DFT results

- Re contact to Ge(001): r2SCAN with HSE06 band edges electron injection barrier 0.59 eV, hole injection barrier 0.06 eV
- Si0.9Mg0.1O1.9/GaN stack: r2SCAN with hybrid band edges (remark: a learned potential made the glass; this method failed a lab check: barrier for electrons) electron injection barrier 3.868 eV
- SiO2/InP stack: r2SCAN with hybrid band edges (remark: a learned potential made the glass; this method failed its lab check) electron injection barrier 4.368 eV, hole injection barrier 4.132 eV
- N in place of Si at the interface of C54-TiSi2(111) on Si(001), 1.12×10¹⁴ per cm²: r2SCAN (remark: another sort of site lies lower; an idealized interface; this method failed its lab check) electron barrier height 0.42 eV, valence-band Schottky barrier 0.36 eV
- 1L-SnO/PdBi2: r2SCAN+rVV10 with HSE06 band edges (remark: this method failed a lab check: a barrier's change between two contacts, against spectra) electron injection barrier 1.502 eV, hole injection barrier 2.486 eV
- Pnma TiSi(001) on Pmc21 InGaN2(010) [wurtzite (10-10)]: r2SCAN+rVV10 with HSE06 band edges (remark: this method failed a lab check: a barrier's change between two metals on one substrate) electron injection barrier -0.33 eV, hole injection barrier 1.92 eV
- film of MoN(10-10) on cubic ZnS(110): r2SCAN+rVV10 with HSE06 band edges (remark: this method failed a lab check: a barrier's change between two metals on one substrate) electron injection barrier 0.82 eV, hole injection barrier 2.58 eV
- film of TaN(10-10) [P-6m2] on MgO(100): r2SCAN+rVV10 with HSE06 band edges (remark: this method failed a lab check: a barrier's change between two metals on one substrate) electron injection barrier 3.71 eV, hole injection barrier 2.98 eV
- Ta5B6 on Si(001): r2SCAN with HSE06 band edges (remark: this method failed its lab check) electron injection barrier 0.49 eV, hole injection barrier 0.62 eV
- CuTe contact to AlN(10-10): r2SCAN with HSE06 band edges (remark: this method failed its lab check) electron injection barrier 3.08 eV, hole injection barrier 2.52 eV
- ScPd2Ga on Si(110): r2SCAN with HSE06 band edges (remark: this method failed its lab check) electron injection barrier 0.54 eV, hole injection barrier 0.58 eV
- film of ZrN(100) on Ta3I7(001): r2SCAN+rVV10 with HSE06 band edges (remark: this method failed a lab check: a barrier's change between two metals on one substrate) electron injection barrier 0.59 eV, hole injection barrier 0.65 eV
- Fm-3m TbAs(100) on R-3m Sr3V2O8(0001): r2SCAN+rVV10 with HSE06 band edges (remark: this method failed a lab check: a barrier's change between two metals on one substrate; 4f levels left out) electron injection barrier 1.14 eV, hole injection barrier 4.10 eV
- TaMoN contact to diamond(001): r2SCAN with HSE06 band edges (remark: this method failed its lab check) electron injection barrier 4.42 eV, hole injection barrier 0.88 eV
- Ta2Co contact to ZnO(0001): r2SCAN with HSE06 band edges (remark: this method failed its lab check) electron injection barrier -1.07 eV, hole injection barrier 3.57 eV
- HfGe on SiGe(110): r2SCAN with HSE06 band edges electron injection barrier 0.75 eV, hole injection barrier 0.28 eV